r2SCAN shifted to the HSE06 gap run on BiAuOSe in #4 finished: calculated absorption edge offset above Eg = 0.14 eV, direct absorption onset at α = 10 μm⁻¹ = 2.55 eV, α_dir(589 nm) = 1.8 per μm, ideal solar cell efficiency for a 0.5 μm thick absorber with direct absorption only = 21.6 %